[PBEsol] SiO2(101) (α-cristobalite, 4.9 single silanols/nm²), band of the antisymmetric W-F stretch of F bonded to W (mixed with the motion of the slab's own bonds; the higher in wavenumber of 2 such; 2 modes per cell) at the reacting site after the step O-SiMe3* + WF6 → O-WF5* + SiMe3F (earlier: SiMe3(NMe2) binds at O-H and loses NMe2 as HNMe2), 1.6 nm² per periodic cell (remark: such values missed their lab check in r2SCAN+rVV10; the product may have lower forms; less sure, as it couples to atoms that were held): harmonic wavenumber (intensity-weighted mean) = 672 cm-1